First-principles data

B3LYP-D4/C-PCM with no outer waters gives [CuF3(H2O)3] in aqueous solution (octahedral structure, 2S + 1 = 3) a Cu–F bond distance of 1.879 angstrom and a Cu–OH2 bond length of 2.061 angstrom.